Calculated properties

Compound; Symmetry; Method; Formation energy [eV per atom]
Ca2AgInSe4; I-42m; optB88-vdW; -1.13